Ru$_6$CaP$_4$ (P-6m2), neutral N interstitial, 33-atom cell, from the pure elements
functional: GGA-PBEsol
formation energy: 1.55 eV

AgRuSc$_4$ (P4/mmm), neutral Sc vacancy defect (next to 4 Ag and 9 Sc), 24-atom cell, from the pure elements
functional: HSE
remark: doubtful: it includes the strain energy of another functional's geometry
formation energy: 1.61 eV

Pt$_2$TaS$_3$Se$_3$ (P3m1), neutral Ta vacancy defect, 36-atom cell, from the pure elements
functional: optB88-vdW
remark: doubtful: it includes the strain energy of another functional's geometry
formation energy: 3.13 eV

MoNbTaP$_3$ (Amm2), neutral Mo-on-Ta antisite, 30-atom cell, from the pure elements
functional: r2SCAN+SOC
remark: doubtful: it includes the strain energy of another functional's geometry
formation energy: 0.76 eV

Ga$_3$Rh$_2$Ru (P-3m1), neutral Rh vacancy defect (site 3 of 3), 36-atom cell, from the pure elements
functional: GGA-PBEsol
formation energy: 1.87 eV

CrMnYSi$_2$ (I-4m2), neutral Y-on-Cr antisite, 25-atom cell, from the pure elements
functional: GGA-PBEsol
formation energy: 1.70 eV

YLaAsSb (R3m), neutral Y-on-La antisite, 28-atom cell, from the pure elements
functional: HSE
remark: doubtful: it includes the strain energy of another functional's geometry
formation energy: 0.25 eV

VB (Pnma), neutral B vacancy, 32-atom cell, V-rich
functional: r²SCAN
formation energy: 1.55 eV

Mg2CdHgTe4 (I-4), neutral Te interstitial, 32-atom cell, from the pure elements
functional: WC
remark: doubtful: it includes the strain energy of another functional's geometry
formation energy: 1.36 eV

LaPdGeP (P4/nmm), neutral P vacancy, 32-atom cell, from the pure elements
functional: rMS-RPBEl
remark: doubtful: it includes the strain energy of another functional's geometry
formation energy: 1.32 eV

V2AlC MAX phase (P63/mmc), neutral N interstitial, 32-atom cell, from the pure elements
functional: TPSS
remark: doubtful: it includes the strain energy of another functional's geometry
formation energy: -0.43 eV

AgFrF$_5$ (C2/m), neutral Cu interstitial, 28-atom cell, from the pure elements
functional: GGA-PBEsol
remark: doubtful
formation energy: -1.52 eV

AlSCl (P2$_1$/m), neutral Cl self-interstitial, 48-atom cell, from the pure elements
functional: r2SCAN+D3(BJ)
formation energy: 1.48 eV

Ge$_{10}$Si$_5$C (Pm), neutral Si-on-C antisite, 64-atom cell, from the pure elements
functional: LDA
remark: doubtful: it includes the strain energy of another functional's geometry
formation energy: -3.31 eV

Cd$_4$GeSiO$_8$ (P2/m), neutral Si-on-Cd antisite (site 1 of 2), 28-atom cell, from the pure elements
functional: r2SCAN+D3(BJ)
remark: doubtful: it includes the strain energy of another functional's geometry
formation energy: 0.71 eV

Rh3CuAl2 (P4/mmm), neutral Cu vacancy, 24-atom cell, from the pure elements
functional: PET-MAD-S 1.6 (machine-learned potential)
formation energy: 1.48 eV

Sc$_4$Y$_3$N$_7$ (R-3m), neutral Y self-interstitial, 42-atom cell, from the pure elements
functional: HSE
remark: doubtful: it includes the strain energy of another functional's geometry
formation energy: 6.58 eV

Sn$_3$InAg$_4$Ba$_2$ (P-4m2), neutral In-on-Ba antisite, 30-atom cell, from the pure elements
functional: r²SCAN
formation energy: 3.04 eV

AlMoSr$_2$O$_6$ (Fm-3m), neutral Sr vacancy defect, 40-atom cell, from the pure elements
functional: GGA-PBEsol
formation energy: 4.10 eV

AlCu$_3$Ni$_4$ (Pmm2), neutral Cu vacancy defect (site 3 of 3), 32-atom cell, from the pure elements
functional: LDA
remark: doubtful: it includes the strain energy of another functional's geometry
formation energy: 1.71 eV

VMo$_2$WS$_8$ (P-6m2), neutral S vacancy defect (site 4 of 4), 36-atom cell, from the pure elements
functional: rVV10
formation energy: 1.43 eV

MgLa2Au3Ga4 (P-4m2), neutral La vacancy, 30-atom cell, from the pure elements
functional: r2SCAN+SOC
remark: doubtful: it includes the strain energy of another functional's geometry
formation energy: 4.30 eV

ordered HfS$_{1.6}$Se$_{0.4}$ (P3m1), neutral Se vacancy defect (site 2 of 2), 45-atom cell, from the pure elements
functional: rVV10
remark: doubtful
formation energy: 3.37 eV

Zn$_4$Mg$_2$S$_3$Se$_3$ (Cm), neutral Se vacancy defect (next to 1 Mg and 3 Zn), 48-atom cell, from the pure elements
functional: PET-OMAD-S (machine-learned potential)
formation energy: 3.35 eV